Computed values

bare monoclinic-phase ZrO2 (-111) substrate, surface Zr atom (bonded to 6 O, and to F of the adsorbate; 0.8 Å below the adsorbate-free surface's top heavy atom) beside intact adsorbed HF, adsorbed at an areal density of 0.75/nm² by r²SCAN on r²SCAN+rVV10 geometries (remark: at best metastable, as a reacted form is lower) => Q_Bader of Zr (ground state) 2.64 e, final-state Bader charge of Zr, including the core-hole charge 2.69 e